With r²SCAN+rVV10, we obtain for the etch step (*O)SiF3 + ClF3(g) → *OClF2 + SiF4(g) (ClF3 breaking the last Si-O back bond; once the site has reacted with 2 HF) on (101) surface of α-cristobalite SiO2 with a single-silanol density of 4.9 nm⁻² (1.63 nm² cell) (remark: the saddle covers only a later part of the step; charges from the smooth valence density) a partial charge (Bader) on the reacting silicon at the transition state of 3.31 e, a partial charge (Bader) on the reacting oxygen at the transition state of -1.39 e, a partial charge (Bader) on the reacting chlorine at the transition state of 1.27 e and a partial charge (Bader) on the reacting fluorine at the transition state of -0.76 e. Calculations on the reaction H(g) + CH3* → CH4(g) (abstraction by a radical) at a surface Si atom on 4H-polytype SiC(11-20) otherwise covered by H (a neighbouring C bears H, 1.07 nm² cell) with r²SCAN+rVV10 yield a Bader net atomic charge on the reacting Si atom, transition state of 2.52 e, a Bader net atomic charge on the reacting C atom, transition state of -0.43 e and a Bader net atomic charge on the reacting H atom, transition state of -0.08 e.